When RbScCdF$_6$ (#149) is calculated with mBEEF, the cell volume per atom is 19.0 A^3/atom.
We ran PET-OMAD-S (machine-learned potential) on ZrSn$_2$O$_6$ (#162) and found that its cell volume per atom is 12.2 A^3/atom.
We ran PET-OMat-S (machine-learned potential) on Sc4PAs3 (Cmmm) (-1.5% uniaxial strain along [010]) and found that its cell volume per atom is 20.0 A^3/atom.
We ran r²SCAN on Cs2ZnGeCl6 (Fm-3m) (remark: doubtful: two programs disagree under PBEsol) and found that its cell volume per atom is 27.3 A^3/atom.